Calculated properties

Within HSE06 hybrid DFT, As on Ga's site in CuAu-I ordered InGaAs2 (space group P-4m2) (net spin 0 μB at charge +2 and 1 μB at charge +1) is found to have a (2+/+) level relative to the valence band maximum of 0.28 eV and a (2+/+) level's depth below the conduction band minimum of 0.35 eV. Within DD-RSH-CAM, Pt$_{\mathrm{i}}$ in ZrSiO$_{4}$ (space group I4$_{1}$/amd, no. 141) (remark: a lower state may be missing; spin-orbit coupling matters here, and is left out; less sure for a partly filled d or f shell; the carriers may be the host's own; a charge may not be stable; this method missed its lab check) is found to have a (2-/3-) level relative to the valence band maximum of 7.31 eV and a (2-/3-) level's depth below the conduction band minimum of 0.69 eV. Bi$_{\mathrm{Zn}}$ in zinc blende ZnSe (space group F$\bar{4}$3m, no. 216) was studied in DD-RSH-CAM (remark: spin-orbit coupling matters here, and is left out; a charge may not be stable; a lower state may be missing), where its (2+/+) level relative to the valence band maximum equals 0.30 eV and its (2+/+) level's depth below the conduction band minimum equals 2.78 eV. The P$_{\mathrm{C}}$–C$_{\mathrm{i}}$ center in 4H-SiC (on the hexagonal site of C, net spin 0 μB at charge +1 and 1 μB at charge 0) was studied in r2SCAN meta-GGA (remark: may be a broken-symmetry spin state; it has rearranged away from the named sites; this method missed its lab check), where its (+/0) level relative to the valence band maximum equals 1.80 eV and its (+/0) level's depth below the conduction band minimum equals 0.80 eV.